Calculated properties

Calculations on an atomically thin sheet of C (+0.8% biaxial strain in its plane) with SCC-DFTB+LJ (tight binding) yield a ΔE vs. the undeformed cell of 5.716 meV atom⁻¹ and an average in-plane stress σ2D (+ tensile, − compressive) of 4.227 N/m. With DFT-PBE, we obtain for SnGe2Si3N8 (Pm, monoclinic) (-2.4% biaxial strain in the (010) plane) a ΔE vs. the undeformed cell of 15.72 meV atom⁻¹ and a direction-averaged in-plane stress σip (positive for tension) of -8.694 GPa. Calculations on inverse perovskite Ba3PbO (-2.4% biaxial strain in the (001) plane) with MACE-MPA-0 (machine-learned potential) yield a ΔE vs. the undeformed cell of 9.137 meV atom⁻¹ and a direction-averaged in-plane stress σip (positive for tension) of -1.897 GPa. With DFT (LDA), we obtain for BaSnO2 (P4mm) (-1.5% biaxial strain in the (001) plane) (remark: doubtful: it relaxed to a cell whose proportions differ from the given one's by over 8%) a ΔE vs. the undeformed cell of 2.787 meV atom⁻¹ and a direction-averaged in-plane stress σip (positive for tension) of -1.703 GPa. Calculations on cadmoselite (CdSe) (+3% uniaxial strain along [0001], other dimensions held) with DFT-PBE yield a ΔE vs. the undeformed cell of 6.244 meV atom⁻¹ and a tension-positive uniaxial stress of 2.165 GPa. With EAM (force field), we obtain for Ni3Ag3Al2 (Pmm2) (-2% biaxial strain in the (001) plane) a ΔE vs. the undeformed cell of 5.481 meV atom⁻¹ and a direction-averaged in-plane stress σip (positive for tension) of -2.931 GPa. Calculations on CaMgB8 (Pmn21) (-1.5% biaxial strain in the (001) plane, other dimensions held) with PET-OMat-S (machine-learned potential) yield a ΔE vs. the undeformed cell of 5.036 meV atom⁻¹ and a direction-averaged in-plane stress σip (positive for tension) of -5.931 GPa. With DFT (LDA), we obtain for beta-InI3 (+3% biaxial strain in the (001) plane, other dimensions held) a ΔE vs. the undeformed cell of 6.263 meV atom⁻¹ and a direction-averaged in-plane stress σip (positive for tension) of 0.770 GPa. With PET-OMAD-S (machine-learned potential), we obtain for In2GaAlN4 (Cm) (+1.5% uniaxial strain along [100]) a ΔE vs. the undeformed cell of 1.775 meV atom⁻¹ and a tension-positive uniaxial stress of 2.916 GPa. Calculations on Ga2AlAs3 (P3m1, trigonal) (+2% uniaxial strain along [11-20], other dimensions held) with MACE-MPA-0 (machine-learned potential) yield a ΔE vs. the undeformed cell of 3.547 meV atom⁻¹ and a tension-positive uniaxial stress of 2.351 GPa. With PET-OMat-S (machine-learned potential), we obtain for Sc5Al2N7 (C2/m, monoclinic) (-1.5% biaxial strain in the (001) plane, other dimensions held) a ΔE vs. the undeformed cell of 8.160 meV atom⁻¹ and a direction-averaged in-plane stress σip (positive for tension) of -8.376 GPa. With PET-OMAD-S (machine-learned potential), we obtain for NbSb2 (C2/m, monoclinic) (-3.6% biaxial strain in the (010) plane, other dimensions held) a ΔE vs. the undeformed cell of 51.17 meV atom⁻¹ and a direction-averaged in-plane stress σip (positive for tension) of -11.38 GPa. Calculations on NbWS3Te (Pm, monoclinic) (-1% biaxial strain in the (001) plane) with PBE+D3(BJ) yield a ΔE vs. the undeformed cell of 2.903 meV atom⁻¹ and a direction-averaged in-plane stress σip (positive for tension) of -1.852 GPa. Calculations on Zn2PCl (P3m1, trigonal) (+1% biaxial strain in the (0001) plane) with PBE+D3 yield a ΔE vs. the undeformed cell of 1.678 meV atom⁻¹ and a direction-averaged in-plane stress σip (positive for tension) of 1.327 GPa. Calculations on Cd2Ta2O7 (Fd-3m, cubic) (+3% uniaxial strain along [110], other dimensions held) with DFT-PBEsol yield a ΔE vs. the undeformed cell of 9.142 meV atom⁻¹ and a tension-positive uniaxial stress of 7.845 GPa. Calculations on Ge3SiO8 (C2/m) (-0.8% uniaxial strain along [001]) with rigid-ion Morse (force field) yield a ΔE vs. the undeformed cell of 0.639 meV atom⁻¹ and a tension-positive uniaxial stress of -2.805 GPa. Calculations on hexagonal GeSb4Te7 (P-3m1) (+1.2% biaxial strain in the (0001) plane) with r²SCAN+rVV10 yield a ΔE vs. the undeformed cell of 2.191 meV atom⁻¹ and a direction-averaged in-plane stress σip (positive for tension) of 0.919 GPa. With SevenNet-l3i5 (machine-learned potential), we obtain for TaWSi4 (C2/m, monoclinic) (+3% uniaxial strain along [100], other dimensions held) a ΔE vs. the undeformed cell of 13.89 meV atom⁻¹ and a tension-positive uniaxial stress of 9.852 GPa. Calculations on CuZr (Cm, monoclinic) (+2.4% biaxial strain in the (100) plane) with EAM (force field) (remark: doubtful: it relaxed to a cell whose proportions differ from the given one's by over 8%) yield a ΔE vs. the undeformed cell of 10.40 meV atom⁻¹ and a direction-averaged in-plane stress σip (positive for tension) of 3.905 GPa. Calculations on 21R-SiC (-3% uniaxial strain along [1-100], other dimensions held) with MACE-MPA-0 (machine-learned potential) yield a ΔE vs. the undeformed cell of 13.69 meV atom⁻¹ and a tension-positive uniaxial stress of -14.13 GPa. With PBE+D3(BJ), we obtain for HgCd7S6Te2 (P3m1) (+1% biaxial strain in the (0001) plane) a ΔE vs. the undeformed cell of 1.441 meV atom⁻¹ and a direction-averaged in-plane stress σip (positive for tension) of 0.855 GPa. Calculations on InS (P-6m2) (-1.5% biaxial strain in the (0001) plane) with PET-MAD-S 1.6+D3(BJ) (machine-learned potential) yield a ΔE vs. the undeformed cell of 3.779 meV atom⁻¹ and a direction-averaged in-plane stress σip (positive for tension) of -1.642 GPa. With MACE-MPA-0 (machine-learned potential), we obtain for SnSi3Ge4 (P-43m) (-2% biaxial strain in the (001) plane) a ΔE vs. the undeformed cell of 5.676 meV atom⁻¹ and a direction-averaged in-plane stress σip (positive for tension) of -1.959 GPa. With DFT-PBE, we obtain for Ag2ZnO2 (P21/c) (-1% biaxial strain in the (100) plane) a ΔE vs. the undeformed cell of 1.053 meV atom⁻¹ and a direction-averaged in-plane stress σip (positive for tension) of -1.049 GPa.